DFT results

- rock-salt SiC, aluminum on the silicon site, 12.5% Al doping: GFN1-xTB (tight binding) average DOS within approximately ±0.4 eV of the Fermi level 0.256 states/eV per atom